Calculated properties

## CuAl6Ge2 (P-62m), (10-10) surface plane
DFT-r2SCAN results
WF: 4.4 eV

## PrIr2Si2 (P4/nmm), (101) surface plane
DFT-r2SCAN results
WF: 3.4 eV

## HfTaB4 (P6/mmm), (10-12) surface
DFT-r2SCAN results
WF: 4.3 eV

## Hf2Zr2CuHg (P4/mmm), (103) surface plane
DFT-r2SCAN results
WF: 4.2 eV

## Sc2ZrN2Se (P-3m1), (01-13) surface plane
DFT-r2SCAN results
WF: 3.2 eV

## SrZrSb (P4/nmm), (001) surface plane
DFT-r2SCAN results
WF: 2.1 eV

## Hf2ZnN (P63/mmc), (10-11) surface plane
DFT-r2SCAN results
WF: 3.8 eV

## Fe5SiB2 (I4/mcm), (102) surface plane
DFT-r2SCAN results
WF: 4.7 eV

## Sr3Ge2P2 (P21/m), (001) surface plane
r2SCAN+rVV10 results
WF: 2.4 eV

## Ti3Mn3GaGe2 (P-62m), (20-21) surface plane
DFT-r2SCAN results
WF: 4.2 eV

## L12 ScAl3, (110) surface plane
DFT-r2SCAN results
WF: 4.0 eV

## ReRuOs (Cmcm), (001) surface plane
DFT-r2SCAN results
WF: 4.8 eV

## Mo5Ru (P-3m1), (10-12) surface
r2SCAN+rVV10 results
WF: 4.8 eV

## LiSc3S4 (R-3m), (01-18) surface plane
r2SCAN+rVV10 results
WF: 3.1 eV

## NaCl-type ZrS, (100) surface plane
DFT-r2SCAN results
WF: 3.2 eV

## Sc3AlB (Pm-3m), (110) surface plane
DFT-r2SCAN results
WF: 2.9 eV

## YNiZnSi2 (I-4m2), (112) surface plane, ISPIN = 1
DFT-r2SCAN results
WF: 4.4 eV

## A15 Mo3Ge (Pm-3n), (310) surface
DFT-PBEsol results
WF: 4.4 eV

## L10 PtHg, (100) surface plane
DFT-PBEsol results
WF: 4.5 eV

## WRe (P4/nmm), (110) surface plane
DFT-r2SCAN results
WF: 5.0 eV

## WRh (P4/mmm), (100) surface plane
DFT-r2SCAN results
WF: 4.2 eV

## WFeSi (F-43m), (110) surface plane, ISPIN = 1
DFT-r2SCAN results
WF: 4.7 eV

## TiC (P63/mmc), (11-24) surface
DFT-r2SCAN results
WF: 2.6 eV
measured: TiC (Fm-3m): work function = 3.35 eV (effective Richardson value, thermionic emission)

## Cs8Pt (I4/m), (310) surface
DFT-r2SCAN results
WF: 2.0 eV

## Sc3Ga2Al6Ge (C2/m), (001) surface
DFT-r2SCAN results
WF: 4.3 eV

## fluorite-type TiH2, (331) surface plane
DFT-r2SCAN results
WF: 3.6 eV

## CuS2 (Pnnm), (010) surface plane
r2SCAN+rVV10 results
WF: 5.3 eV

## Hf2N (P42/mnm), (111) surface
DFT-r2SCAN results
WF: 4.1 eV

## Ga4ON3 (P-43m), (110) surface
DFT-r2SCAN results
WF: 4.7 eV

## LiTe3 (Im-3m), (100) surface plane
r2SCAN+rVV10 results
WF: 4.8 eV

## Cu3As (Pmmn), (001) surface
DFT-r2SCAN results
WF: 4.7 eV

## Lu5Pb3Ge (C2/m), (131) surface
DFT-r2SCAN results
WF: 3.3 eV